Lu₅Sc₃C₆ [P1] was studied in DFT (LDA) (remark: doubtful: it includes the strain energy of another functional's geometry), where its energy of mixing from Sc4C3 and Lu4C3 in the I-43d structure equals 12.50 meV/atom.